Computed values

monoclinic Pd₃RuSi₈ (#12), at 4.5 GPa; revTPSS; DOS near E_F (about ±0.4 eV): 0.221 states/eV per atom